Calculated properties

According to r2SCAN+rVV10, orthorhombic Ag2BaSe2(111) surface (No. 62) has a surface energy of 0.7 J/m².
According to r2SCAN meta-GGA, rhombohedral Ga9Cu37Si6(01-12) surface (No. 160) has a surface energy of 1.3 J/m².
At the r2SCAN meta-GGA level, monoclinic Sc3LaTe6(131) surface (No. 12) shows a surface energy of 0.4 J/m².
According to r2SCAN meta-GGA, the (212) surface of HfTa2Sb (P42/mmc) has a surface energy of 1.6 J/m².
At the r2SCAN meta-GGA level, orthorhombic TaZrPbTlO6(001) surface (No. 39) shows a surface energy of 0.9 J/m².
According to r2SCAN meta-GGA, tetragonal Zn4Rb3As4Br(110) surface (No. 123) has a surface energy of 0.4 J/m².
According to DFT (PBEsol), rhombohedral PdRh2NiY4(11-20) surface (No. 166) (spin-restricted) has a surface energy of 1.2 J/m².
According to r2SCAN meta-GGA, orthorhombic TaTiLuO6(310) surface (No. 33) has a surface energy of 1.2 J/m².
According to r2SCAN meta-GGA, cubic ThPd6O8(110) surface (No. 225) (remark: may be polar) has a surface energy of 1.3 J/m².
According to r2SCAN+rVV10, the (20-21) surface of MgPo (P63mc) (remark: perhaps lowered by a distortion) has a surface energy of 0.5 J/m².
According to r2SCAN meta-GGA, the (01-12) surface of GaCrO3 (R3c) (remark: may be polar) has a surface energy of 1.6 J/m².
At the r2SCAN meta-GGA level, rhombohedral Ni3CoGdCa(12-32) surface (No. 160) shows a surface energy of 1.4 J/m².